DFT results

Q: What does r²SCAN give for D011 NiAl₃?
A: The reflectivity (450 nm) is 62 %, the reflectivity (550 nm) is 58 %, the reflectivity (633 nm) is 63 % and the reflectivity (650 nm) is 64 %.

Q: What does r²SCAN give for Y₂BiTeO₈ in No. 65?
A: The reflectivity (450 nm) is 12 %, the reflectivity (550 nm) is 13 %, the reflectivity (633 nm) is 11 % and the reflectivity (650 nm) is 11 %.

Task: estimate the r²SCAN result for Mg₃Ni₂Si₃ in No. 63.
Answer: reflectivity (450 nm) 48 %, reflectivity (550 nm) 51 %, reflectivity (633 nm) 57 % and reflectivity (650 nm) 58 %

Task: estimate the r²SCAN result for MoFeIr₂ in No. 139.
Answer: reflectivity (450 nm) 63 %, reflectivity (550 nm) 60 %, reflectivity (633 nm) 60 % and reflectivity (650 nm) 60 %

Task: estimate the r²SCAN result for Fe₇Ir in No. 229.
Answer: reflectivity (450 nm) 53 %, reflectivity (550 nm) 54 %, reflectivity (633 nm) 55 % and reflectivity (650 nm) 56 %

Task: estimate the r²SCAN result for DyTl in No. 221.
Answer: reflectivity (450 nm) 64 %, reflectivity (550 nm) 64 %, reflectivity (633 nm) 62 % and reflectivity (650 nm) 62 %

Q: What does r²SCAN give for Y₂In₃Sn in No. 25?
A: The reflectivity (450 nm) is 58 %, the reflectivity (550 nm) is 63 %, the reflectivity (633 nm) is 65 % and the reflectivity (650 nm) is 66 %.

Q: What does r²SCAN give for Th₄Si₃S in No. 139?
A: The reflectivity (450 nm) is 43 %, the reflectivity (550 nm) is 42 %, the reflectivity (633 nm) is 44 % and the reflectivity (650 nm) is 44 %.

Q: What does r²SCAN give for Ti₅Rh₆Cu in No. 71?
A: The reflectivity (450 nm) is 55 %, the reflectivity (550 nm) is 50 %, the reflectivity (633 nm) is 51 % and the reflectivity (650 nm) is 52 %.

Task: estimate the r²SCAN result for Ce₆Mg₂₃C in No. 225.
Answer: reflectivity (450 nm) 66 %, reflectivity (550 nm) 62 %, reflectivity (633 nm) 65 % and reflectivity (650 nm) 66 %

Q: What does r²SCAN give for RuRh₂Al₃ in No. 123?
A: The reflectivity (450 nm) is 42 %, the reflectivity (550 nm) is 45 %, the reflectivity (633 nm) is 46 % and the reflectivity (650 nm) is 47 %.

Q: What does r²SCAN give for FeAgZn₂ in No. 123?
A: The reflectivity (450 nm) is 53 %, the reflectivity (550 nm) is 66 %, the reflectivity (633 nm) is 62 % and the reflectivity (650 nm) is 61 %.

Task: estimate the r²SCAN result for HfPd₆In₅ in No. 65.
Answer: reflectivity (450 nm) 50 %, reflectivity (550 nm) 53 %, reflectivity (633 nm) 54 % and reflectivity (650 nm) 55 %

Q: What does r²SCAN give for V3MnRu2 in P4/mmm?
A: The reflectivity (450 nm) is 56 %, the reflectivity (550 nm) is 58 %, the reflectivity (633 nm) is 57 % and the reflectivity (650 nm) is 57 %.

Q: What does r²SCAN give for MgPt₄ in No. 74?
A: The reflectivity (450 nm) is 65 %, the reflectivity (550 nm) is 67 %, the reflectivity (633 nm) is 70 % and the reflectivity (650 nm) is 71 %.

Task: estimate the r²SCAN result for ZrTl in No. 123.
Answer: reflectivity (450 nm) 50 %, reflectivity (550 nm) 48 %, reflectivity (633 nm) 49 % and reflectivity (650 nm) 48 %

Q: What does r²SCAN give for ordered Rh₂ZnSn₀.₅Si₀.₅ in No. 123?
A: The reflectivity (450 nm) is 49 %, the reflectivity (550 nm) is 48 %, the reflectivity (633 nm) is 50 % and the reflectivity (650 nm) is 50 %.

Task: estimate the r²SCAN result for SrPtCd in No. 62.
Answer: reflectivity (450 nm) 49 %, reflectivity (550 nm) 47 %, reflectivity (633 nm) 52 % and reflectivity (650 nm) 53 %

Task: estimate the r²SCAN result for MgAuZn2 in I-4m2.
Answer: reflectivity (450 nm) 78 %, reflectivity (550 nm) 81 %, reflectivity (633 nm) 79 % and reflectivity (650 nm) 79 %

Task: estimate the r²SCAN result for Ba₅In₅Sn in No. 187.
Answer: reflectivity (450 nm) 50 %, reflectivity (550 nm) 52 %, reflectivity (633 nm) 55 % and reflectivity (650 nm) 55 %

Task: estimate the r²SCAN result for MnFeRhSi in F-43m.
Answer: reflectivity (450 nm) 51 %, reflectivity (550 nm) 50 %, reflectivity (633 nm) 48 % and reflectivity (650 nm) 48 %

Task: estimate the r²SCAN result for LaNi₂Ga₅ in No. 71.
Answer: reflectivity (450 nm) 50 %, reflectivity (550 nm) 54 %, reflectivity (633 nm) 57 % and reflectivity (650 nm) 57 %

Task: estimate the r²SCAN result for Sc6Ru5Al in Immm.
Answer: reflectivity (450 nm) 41 %, reflectivity (550 nm) 44 %, reflectivity (633 nm) 46 % and reflectivity (650 nm) 46 %

Task: estimate the r²SCAN result for ordered IrGa₀.₂₅Al₀.₇₅ in No. 123.
Answer: reflectivity (450 nm) 41 %, reflectivity (550 nm) 43 %, reflectivity (633 nm) 47 % and reflectivity (650 nm) 48 %